- 1T-zirconium disulfide: r²SCAN formation energy -1.80 eV/atom [experimental value: formation enthalpy -577.4 kJ/mol (hexagonal, 298 K)]